{"compound": "gallium arsenide", "system": "(001) in-plane biaxial strain of -4.5%, no out-of-plane cell relaxation", "method": "HSE06@PBE", "calculated smallest direct gap [eV]": 1.951, "observed": "unstrained GaAs (F-43m): band gap = 1.42 eV (300 K)"}